DFT results

Formula & Space group & Method & Reflectance (450 nm) [%] & Reflectance (550 nm) [%] & Reflectance (633 nm) [%] & Reflectance (650 nm) [%] \\
\hline
PbTh2N2 & I4/mmm & r2SCAN & 40 & 25 & 16 & 17 \\
monoclinic La$_{6}$Rh$_{2}$Sn & C2/m, No. 12 & r2SCAN & 52 & 55 & 58 & 58 \\
Pd3Pt2In2 & C2/m & r2SCAN & 52 & 57 & 61 & 62 \\
Y5Ag4In & P4/mmm & r2SCAN & 39 & 45 & 51 & 52 \\
tetragonal LaFeSiN & P4/nmm, No. 129 & r2SCAN & 37 & 38 & 38 & 38 \\
hexagonal YIr$_{3}$Ge$_{2}$ & P6/mmm, No. 191 & r2SCAN & 41 & 62 & 67 & 67 \\
orthorhombic La$_{3}$NiRh$_{2}$In$_{2}$Sn & Amm2, No. 38 & r2SCAN & 51 & 55 & 55 & 56 \\
tetragonal CeRh$_{2}$As$_{2}$ & P4/nmm, No. 129 & r2SCAN & 41 & 46 & 50 & 52 \\
orthorhombic YSc$_{4}$Sb$_{5}$ & Immm, No. 71 & r2SCAN+rVV10 & 43 & 43 & 44 & 44 \\
tetragonal NdRuSi$_{3}$ & I4mm, No. 107 & r2SCAN & 55 & 54 & 54 & 55 \\
rhombohedral Pd$_{3}$Zn$_{2}$Al$_{2}$ & R$\bar{3}$m, No. 166 & r2SCAN & 56 & 75 & 78 & 78 \\
tetragonal ThIrSi$_{3}$ & I4mm, No. 107 & r2SCAN & 49 & 51 & 51 & 51 \\
cubic LiIrAl$_{2}$ & Fm$\bar{3}$m, No. 225 & r2SCAN & 40 & 40 & 74 & 78 \\
orthorhombic CsAuGa$_{2}$ & Cmcm, No. 63 & r2SCAN & 40 & 42 & 48 & 49 \\
monoclinic ZnGa$_{6}$Sn$_{2}$ & C2/m, No. 12 & r2SCAN & 77 & 77 & 79 & 79 \\
orthorhombic La$_{2}$Pd$_{5}$Cu$_{5}$ & Pmmm, No. 47 & r2SCAN & 57 & 61 & 60 & 60 \\